Hf2Mn3Si (hafnium manganese silicide) [C2/m, #12]
functional: DFT-r2SCAN
μ0M: 0.21 T
spin polarization at EF: -15 %

TlMn3I8 (thallium manganese iodide) [R-3m, #166]
functional: r2SCAN+U+rVV10
μ0M: 0.40 T
spin polarization at EF: -9 %